Calculated properties

- Cs3RbPd2H4 [Amm2]: SCAN (remark: doubtful: it includes the strain energy of another functional's geometry) ΔE_mix vs. I4/mmm Cs₂PdH₂ and I4/mmm Rb₂PdH₂ 4.923 meV/atom